BiScSeTe2, two-dimensional (2D) nanosheet, uniaxially strained by +4.8% along a shortest lattice vector
functional: DFT-PBEsol
electron affinity: 4.8 eV

ordered ZrSe1.5S0.5, two-dimensional (2D) nanosheet
functional: DFT (LDA)
electron affinity: 5.5 eV

ordered GaTe0.5Se0.5, two-dimensional (2D) nanosheet
functional: DFT-PBEsol
remark: doubtful
electron affinity: 4.2 eV

CrCl3, two-dimensional (2D) nanosheet, in-plane strain: +2%, biaxial
functional: DFT-PBEsol
electron affinity: 4.9 eV

MnBiSbTe4, two-dimensional (2D) nanosheet
functional: DFT-PBEsol
electron affinity: 4.2 eV

Bi2S3, two-dimensional (2D) nanosheet, in-plane strain: +1%, biaxial
functional: DFT-PBEsol
electron affinity: 4.6 eV

ordered ScInSe0.5S1.5Te, two-dimensional (2D) nanosheet
functional: RPBE
remark: doubtful
electron affinity: 5.0 eV

Sb4SSe2Te3, sheet
functional: HSE06@PBE
remark: doubtful
electron affinity: 4.4 eV

SnPtS4, two-dimensional (2D) nanosheet
functional: DFT-PBEsol
electron affinity: 4.9 eV

ordered Mg0.5Cd0.5Br2, two-dimensional (2D) nanosheet
functional: DFT-r2SCAN
electron affinity: 3.5 eV

ordered In0.5Ga0.5S0.5Se0.5, two-dimensional (2D) nanosheet, in-plane strain: +3%, biaxial
functional: DFT (LDA)
remark: doubtful
electron affinity: 5.0 eV

BiOI, two-dimensional (2D) nanosheet, uniaxially strained by +2% along a shortest lattice vector
functional: LAK
electron affinity: 4.4 eV

ordered SnGePI0.5Br0.5, two-dimensional (2D) nanosheet, in-plane strain: -1.5%, biaxial
functional: DFT-PBE
remark: doubtful
electron affinity: 4.2 eV

Sn2CO2, sheet, +6% biaxial strain in its plane
functional: WC
electron affinity: 6.2 eV

CdCl2, two-dimensional (2D) nanosheet, in-plane strain: -1%, biaxial
functional: PW91
electron affinity: 4.2 eV

HAlO2, sheet, -1.2% uniaxial strain in its plane, at right angles to a shortest lattice vector
functional: DFT-PBE
electron affinity: 1.4 eV